At the DFT-r2SCAN level, diffusion of Si atoms along the Σ5 (310) symmetric tilt grain boundary ([001] tilt axis) in bcc W (remark: this method missed its lab check) shows an E_m of the Si interstitial/interstitialcy along [001] of 2.70 eV and an E_m of the Si interstitial/interstitialcy along [1-30] of 2.70 eV.